First-principles data

Ta substituting for one Al atom at a depth of 2.2 Å in Al/Ir-terminated IrAl(110) by rev-vdW-DF2 (remark: this method missed its lab check on pure metals) => substitution energy E_sub (Ta on the Al site, elemental solid reference states) 0.66 eV, ΔE_seg (this site minus the equivalent site at 4.4 Å depth) -0.64 eV
Hf substituting for one Ni atom at a depth of 1.7 Å in Ni/Si-terminated NiSi(111), lattice parameters b < a < c, Hf moves off the lattice site on relaxation by rev-vdW-DF2 (remark: this method missed its lab check on pure metals; a host atom moved far off its site) => ΔE for host + Hf(s) → host with Hf replacing one Ni + Ni(s, ferromagnetic) 0.89 eV
single B-for-Co substitution 4.1 Å under the mixed Al–Co termination of CoAl(110) by r2SCAN+rVV10 on rescaled rev-vdW-DF2 geometries (remark: the same calculation in rev-vdW-DF2 missed its lab check on pure metals; the slab may have a lower magnetic state; run without spin, though it may be magnetic) => substitution energy ΔE_sub (B source: BH3 gas minus 3/2 H2, Co sink: bulk ferromagnetic Co) 2.01 eV
N in place of one Ta atom in the top plane of the Ta(110) surface, N relaxes off the site by RPBE on rescaled rev-vdW-DF2 geometries (remark: the same calculation in rev-vdW-DF2 missed its lab check on pure metals) => substitutional impurity formation energy (μ_N set by gaseous NH3 minus 3/2 H2, μ_Ta by bulk solid Ta) -0.32 eV, ΔE_seg (this site minus the equivalent site at 4.6 Å depth) -1.42 eV
Zr in place of one Si atom 3.0 Å below the Si-terminated NiSi2(111) surface by r2SCAN+rVV10 on rescaled rev-vdW-DF2 geometries (remark: the same calculation in rev-vdW-DF2 missed its lab check on pure metals) => substitution energy E_sub (Zr on the Si site, elemental solid reference states) 0.04 eV, ΔE_seg (this site minus the equivalent site at 4.6 Å depth) -0.39 eV
B replacing one Rh atom at a depth of 0.8 Å in Si-terminated RhSi(011) (MnP structure), lattice parameters b < a < c, B moves off the lattice site on relaxation by r2SCAN+rVV10 on rescaled rev-vdW-DF2 geometries (remark: the same calculation in rev-vdW-DF2 missed its lab check on pure metals) => substitutional impurity formation energy (μ_B set by gaseous BH3 minus 3/2 H2, μ_Rh by bulk solid Rh) 2.09 eV, ΔE_seg (this site minus the equivalent site at 3.3 Å depth) -0.60 eV
Cu in place of one Rh atom in the top plane of the Rh(111) surface by rev-vdW-DF2 (remark: this method missed its lab check on pure metals) => substitution energy E_sub (Cu on the Rh site, elemental solid reference states) -0.04 eV, ΔE_seg (this site minus the equivalent site at 4.3 Å depth) -0.56 eV
single Sn dopant replacing a host atom 0.7 Å under the Mo(111) surface by r2SCAN+rVV10 on rescaled rev-vdW-DF2 geometries (remark: the same calculation in rev-vdW-DF2 missed its lab check on pure metals) => substitution energy referenced to solid α-Sn and solid Mo -0.68 eV, ΔE_seg (this site minus the equivalent site at 5.2 Å depth) -1.69 eV
F in place of one Ir atom 1.8 Å below the Ir(100) surface by BEEF-vdW on rescaled rev-vdW-DF2 geometries (remark: the same calculation in rev-vdW-DF2 missed its lab check on pure metals; the real surface reconstructs, unlike this one) => substitution energy of F for Ir (F referenced to gas-phase HF minus ½ H2, Ir to solid Ir) 4.35 eV, ΔE_seg (this site minus the equivalent site at 3.8 Å depth) 0.01 eV
Ta in place of one Si atom 0.6 Å below the Si-terminated C54-TiSi2(111) surface, axes a < b < c by RPBE on rescaled rev-vdW-DF2 geometries (remark: the same calculation in rev-vdW-DF2 missed its lab check on pure metals; the clean surface is partly reconstructed) => substitution energy E_sub (Ta on the Si site, elemental solid reference states) 2.23 eV, ΔE_seg (this site minus the equivalent site at 4.4 Å depth) 0.74 eV
single Ru-for-Zr substitution 4.3 Å under the terminating Si plane of ZrSi2(021), axes c < a < b by RPBE on rescaled rev-vdW-DF2 geometries (remark: the same calculation in rev-vdW-DF2 missed its lab check on pure metals) => substitution energy E_sub (Ru on the Zr site, elemental solid reference states) 2.58 eV, ΔE_seg (this site minus the equivalent site at 4.6 Å depth) 0.09 eV
substitutional W at the Mo site 3.1 Å below the Si-terminated (112) surface of tetragonal MoSi2 by RPBE on rescaled rev-vdW-DF2 geometries (remark: the same calculation in rev-vdW-DF2 missed its lab check on pure metals) => substitution energy E_sub (W on the Mo site, elemental solid reference states) 0.48 eV, ΔE_seg (this site minus the equivalent site at 5.0 Å depth) 0.01 eV
substitutional B at the Cu site 3.5 Å below the Al-terminated θ-CuAl2(001) surface by rev-vdW-DF2 (remark: this method missed its lab check on pure metals) => substitutional impurity formation energy (μ_B set by gaseous BH3 minus 3/2 H2, μ_Cu by bulk solid Cu) 0.46 eV
Ta_Ru in RuSi(110) (CsCl type, Ru/Si termination, depth 4.2 Å) by RPBE on rescaled rev-vdW-DF2 geometries (remark: the same calculation in rev-vdW-DF2 missed its lab check on pure metals) => substitution energy E_sub (Ta on the Ru site, elemental solid reference states) 1.93 eV
single Ga-for-Ti substitution 4.2 Å under the Al-terminated (110) face of γ-phase TiAl, 4-atom cell indexing by r2SCAN+rVV10 on rescaled rev-vdW-DF2 geometries (remark: the same calculation in rev-vdW-DF2 missed its lab check on pure metals; the slab may have a lower magnetic state) => substitutional impurity formation energy (μ_Ga set by gaseous GaH3 minus 3/2 H2, μ_Ti by bulk solid Ti) -1.48 eV
Zn in place of one Ru atom 3.9 Å below the stepped Ru(10-15) surface by BEEF-vdW on rescaled rev-vdW-DF2 geometries (remark: the same calculation in rev-vdW-DF2 missed its lab check on pure metals) => substitution energy E_sub (Zn on the Ru site, elemental solid reference states) 0.37 eV
substitutional B on one Si site 1.5 Å below the Si-terminated CoSi2(111) surface by RPBE on rescaled rev-vdW-DF2 geometries (remark: the same calculation in rev-vdW-DF2 missed its lab check on pure metals; the thin clean slab is slightly more stable with its upper planes slid) => substitutional impurity formation energy (μ_B set by gaseous BH3 minus 3/2 H2, μ_Si by bulk solid Si) 0.58 eV
Zn-for-Ta substitution in amorphous TaN, average over sites by r²SCAN (remark: not checked against measurements; a learned potential made the glass) => substitution energy with bulk Zn and bulk Ta as reference states 1.86 eV
single Mo-for-Rh substitution 4.3 Å under the mixed Al–Rh termination of RhAl(110) by rev-vdW-DF2 (remark: this method missed its lab check on pure metals) => substitution energy E_sub (Mo on the Rh site, elemental solid reference states) 2.68 eV
Al in place of one Si atom 0.6 Å below the Co/Si-terminated CoSi(100) surface by RPBE on rescaled rev-vdW-DF2 geometries (remark: the same calculation in rev-vdW-DF2 missed its lab check on pure metals; the clean slab may be magnetic) => substitution energy E_sub (Al on the Si site, elemental solid reference states) 0.09 eV
single Sb-for-Nb substitution 0.7 Å under the terminating Si plane of NbSi2(10-12), relaxed Sb position: off-site by BEEF-vdW on rescaled rev-vdW-DF2 geometries (remark: the same calculation in rev-vdW-DF2 missed its lab check on pure metals) => substitutional impurity formation energy (μ_Sb set by gaseous SbH3 minus 3/2 H2, μ_Nb by bulk solid Nb) 0.04 eV
Si in place of one Ru atom 4.3 Å below the Al-terminated RuAl(100) surface by BEEF-vdW on rescaled rev-vdW-DF2 geometries (remark: the same calculation in rev-vdW-DF2 missed its lab check on pure metals) => substitution energy E_sub (Si on the Ru site, elemental solid reference states) 0.75 eV
single S-for-Ni substitution 4.2 Å under the mixed Al–Ni termination of NiAl(110) by RPBE on rescaled rev-vdW-DF2 geometries (remark: the same calculation in rev-vdW-DF2 missed its lab check on pure metals) => E_sub (S vs. H2S(g) − H2(g), Ni vs. FM solid Ni) 2.89 eV
single Mn dopant replacing a host atom 2.2 Å under the W(110) surface by r2SCAN+rVV10 on rescaled rev-vdW-DF2 geometries (remark: the same calculation in rev-vdW-DF2 missed its lab check on pure metals) => energy of substituting a free manganese atom for tungsten, with the removed atom going to solid tungsten -2.91 eV, ΔE_seg (this site minus the equivalent site at 4.4 Å depth) -0.03 eV